Computed values

bare Ru(0001) surface, reaction Hf(OtBu)4 → Hf(OtBu)3* + OtBu* (Hf(OtBu)4 = tetrakis(tert-butoxo)hafnium) at a full inhibitor layer of aniline (bound by aniline → C6H6N* + ½ H2; 1.9 per nm²), less one molecule per cell,, 1.57 nm² cell, gas at 10 Pa; transition-state theory on r2SCAN+rVV10 (remark: not checked against measurements; with estimated vibrations); Ea(from adsorbed state, 250 °C) in the Arrhenius rate law 0.63 eV; log10 of the pre-exponential factor for the reaction from the adsorbed state in s⁻¹ at 250 °C 13.1; lg(k/s⁻¹) for the reaction starting from the adsorbed state, 250 °C 7.0; decadic logarithm of the reverse reaction rate constant, k in s⁻¹, at 250 °C 5.7; log10 of the site-normalized forward reaction rate in s⁻¹ at 250 °C, treating the reaction as irreversible 4.0
4-atom Au nucleus on a Pt(111) substrate, lowest form found, unreacted with the surface; RPBE (remark: the same calculation in r2SCAN+rVV10 missed its lab check; a larger cell may hold a lower, longer shape); energy per atom to break the cluster up completely into isolated adatoms on the surface 0.09 eV; detachment energy of one atom to an isolated adatom 0.16 eV; energy per atom above the bulk-metal reference 0.06 eV; binding energy per atom relative to free atoms (positive = bound) 2.40 eV; E_2 + E_2 − EN (adsorbed clusters, N the total number of atoms) 0.22 eV
gaseous MoOS2⁻, doublet, anion of: oxodisulfidomolybdenum; ωB97X-D3(BJ); vibrational zero-point energy 0.158 eV
free-standing (010) slab of monoclinic (P21/c) ZrO₂ with 6 cation layers, with 4 H2O taken up on each face per 27 Å² cell; r2SCAN+rVV10 (remark: not checked against measurements; some molecules are loosely bound and turn easily; sensitive to the arrangement of H); absolute difference in E_vac between the top and bottom surfaces 0.02 eV; shift in bulk-based ionization potential from the bare-slab value (averaged over both surfaces) -1.22 eV
H-passivated Si(100)-2×1 with each dimer atom bonded to one H, reaction Ru(dmbd)(CO)3 → Ru(dmbd)(CO)2* + CO (Ru(dmbd)(CO)3 = tricarbonyl(2,3-dimethylbutadiene)ruthenium), 1.18 nm² cell, gas at 10 Pa; transition-state theory on HSE06-D3(BJ)//r2SCAN+rVV10 (remark: r2SCAN+rVV10 missed its lab check on sticking probabilities; with estimated vibrations); log10(net TOF / s⁻¹) at 150 °C, without competing reactions -12.2; log10(net TOF / s⁻¹) at 250 °C, without competing reactions -9.9; log10(net TOF / s⁻¹) at 350 °C, without competing reactions -8.3; log10(net TOF / s⁻¹) at 450 °C, without competing reactions -7.1
non-crystalline Ga-Zn oxide of metal composition Ga:Zn = 2:1, O atom (neighbours Ga at 1.79 Å (which has 4 O), Zn at 1.93 Å (4 O), Zn at 1.98 Å (5 O); 2.39 Å from the defect) at interstitial H (charge 0; as H on metal; nearest metals Zn at 1.7 Å, Ga at 1.9 Å, Ga at 2.6 Å, Zn at 2.8 Å and Ga at 3.4 Å); r²SCAN (remark: a learned potential made the glass; the structure isn't a minimum in HSE06; this form is never the stable one in HSE06); isotropic component of the ¹⁷O hyperfine tensor -35.9 MHz; ¹⁷O hyperfine tensor eigenvalue closest to zero -22.9 MHz; intermediate-magnitude principal value of the ¹⁷O hyperfine tensor -23.0 MHz; ¹⁷O hyperfine principal value (largest in magnitude) -61.8 MHz
α-quartz SiO2(0001) with 9.7 geminal silanols per nm², etch step (*O)2SiF2 + CHF3(g) → (*O)SiF3 + *OCHF2 (CHF3 breaking the Si-O back bond), 1.44 nm² cell; HSE06-D3(BJ)//r2SCAN+rVV10 with a CCSD(T) cluster correction (remark: not checked against measurements); initial-state adsorption energy Ead (negative for binding) -0.29 eV; product energy relative to the separated reactants 1.62 eV
reaction SiH2Cl2* → SiHCl2* + H* on Si-terminated CoSi2(111) precovered with 5.4 SiCl per nm², 1.12 nm² cell; RPBE//rev-vdW-DF2 (remark: the reactant is unbound in this method, so this means little); Ea from the adsorbed reactant 1.02 eV